hybrid DFT (HSE06) predicts that the (010) face of AuAg5Zn6 [Cmmm, No. 65] (d_slab = 19.7 Å) (remark: doubtful: it includes the strain energy of another functional's geometry) has a surface formation energy of 0.92 J/m².
DFT (PBEsol) predicts that the (110) surface of PuIn [P4/mmm] (11.0 Å film) has a surface formation energy of 1.09 J/m².
DFT (r2SCAN) gives the (100) surface of tetragonal YOCl [P4/nmm] (9.7 Å film) a surface formation energy of 0.88 J/m².
hybrid DFT (HSE06) gives the (110) face of AuSnSb2 [I-42d, No. 122] (d_slab = 4.5 Å) (remark: doubtful: it includes the strain energy of another functional's geometry) a surface formation energy of 0.43 J/m².
HSEsol predicts that the (110) surface of Hf4RuZn3 [P4/mmm] (11.5 Å film) (remark: doubtful: it includes the strain energy of another functional's geometry) has a surface formation energy of 2.12 J/m².
r2SCAN+SOC gives the (100) face of SrPdSi3 [I4mm, No. 107] (d_slab = 10.7 Å) (remark: doubtful: it includes the strain energy of another functional's geometry) a surface formation energy of 0.87 J/m².
r2SCAN+rVV10 predicts that the (100) face of MgMnBi2S4Br2 [C2/m, No. 12] (d_slab = 12.5 Å) (remark: not the ground state; doubtful: it includes the strain energy of another functional's geometry) has a surface formation energy of 0.53 J/m².
hybrid DFT (HSE06) predicts that the (001) face of MnNiGe [Pnma, No. 62] (d_slab = 10.5 Å) (remark: doubtful: it includes the strain energy of another functional's geometry) has a surface formation energy of 1.54 J/m².
SCAN predicts that the (11-20) face of MgPb3SnS5 [R3m, No. 160] (d_slab = 8.1 Å) (remark: doubtful: it includes the strain energy of another functional's geometry) has a surface formation energy of 0.26 J/m².
hybrid DFT (HSE06) gives the (100) face of Ti2C [Pnma, No. 62] (d_slab = 14.9 Å) (remark: doubtful: it includes the strain energy of another functional's geometry) a surface formation energy of 2.88 J/m².
DFT (r2SCAN) gives the (110) face of HfPdCuGa [F-43m, No. 216] (d_slab = 4.4 Å) a surface formation energy of 1.61 J/m².
r2SCAN+SOC predicts that the (100) face of SrMgPd2Ga [I-4m2, No. 119] (d_slab = 4.2 Å) has a surface formation energy of 0.89 J/m².
HSEsol gives the (010) surface of PdGa3Sn [P21/m] (5.8 Å film) (remark: doubtful: it includes the strain energy of another functional's geometry) a surface formation energy of 0.83 J/m².
DFT (PBEsol) predicts that the (100) face of CaFe2SiP [I4mm, No. 107] (d_slab = 3.9 Å) has a surface formation energy of 1.98 J/m².
r2SCAN+D3(BJ) gives the (11-20) face of MgV4AlC2 [P-6m2, No. 187] (d_slab = 7.3 Å) a surface formation energy of 3.15 J/m².
PET-OMat-S (machine-learned potential) gives the (010) surface of LaPtAuAl5 [Imm2] (10.9 Å film) a surface formation energy of 1.12 J/m².
optPBE-vdW gives the (10-10) surface of Ca3STe2 [P63/mmc] (11.0 Å film) (remark: doubtful: it includes the strain energy of another functional's geometry) a surface formation energy of 1.05 J/m².
DFT (PBEsol) gives the (010) surface of LaNiO3 [C2/c] (10.9 Å film) a surface formation energy of 1.20 J/m².
MACE-MPA-0 (machine-learned potential) predicts that the (001) face of MnP-type FeAs [Pnma, No. 62] (d_slab = 8.9 Å) (remark: not the ground state) has a surface formation energy of 1.36 J/m².
PET-OMat-S (machine-learned potential) gives the (11-20) surface of PtNi2Si4 [R-3m] (5.5 Å film) a surface formation energy of 1.43 J/m².
DFT (PBEsol) predicts that the (001) face of Pb2PdCl6 [P2_1/c, No. 14] (d_slab = 12.1 Å) has a surface formation energy of 0.16 J/m².
hybrid DFT (HSE06) predicts that the (100) face of Y5SnSe4 [I4/m, No. 87] (d_slab = 13.7 Å) (remark: doubtful: it includes the strain energy of another functional's geometry) has a surface formation energy of 0.76 J/m².
DFT (r2SCAN) gives the (110) face of PtNiCu3 [Imm2, No. 44] (d_slab = 6.3 Å) a surface formation energy of 1.65 J/m².
DFT (PBEsol) predicts that the (110) face of Ti2Al3 [P4/m, No. 83] (d_slab = 4.4 Å) has a surface formation energy of 2.33 J/m².
DFT (PBEsol) gives the (110) face of Ba2EuReO6 [Fm-3m, No. 225] (d_slab = 6.0 Å) (remark: not the ground state) a surface formation energy of 0.91 J/m².
DFT (PBEsol) gives the (110) surface of HfZr3CN3 [P4mm] (9.1 Å film) a surface formation energy of 1.65 J/m².
vdW-DF gives the (100) face of In8Sn3 [C2/m, No. 12] (d_slab = 15.3 Å) (remark: doubtful: it includes the strain energy of another functional's geometry) a surface formation energy of 0.28 J/m².
r2SCAN+SOC predicts that the (110) face of ScZrPtPd [F-43m, No. 216] (d_slab = 7.0 Å) (remark: doubtful: it includes the strain energy of another functional's geometry) has a surface formation energy of 1.31 J/m².
N12 gives the (110) face of Ru3B [Cmcm, No. 63] (d_slab = 13.3 Å) (remark: doubtful: it includes the strain energy of another functional's geometry) a surface formation energy of 3.70 J/m².
HISS gives the (110) face of Mg2SeTe [I-42d, No. 122] (d_slab = 8.8 Å) (remark: doubtful: it includes the strain energy of another functional's geometry) a surface formation energy of 0.43 J/m².
SG4 predicts that the (11-20) face of HfNbCSn [P-3m1, No. 164] (d_slab = 4.9 Å) (remark: doubtful: it includes the strain energy of another functional's geometry) has a surface formation energy of 2.36 J/m².
vdW-DF gives the (100) surface of TiTaMo3 [Fmm2] (9.5 Å film) (remark: doubtful: it includes the strain energy of another functional's geometry) a surface formation energy of 2.88 J/m².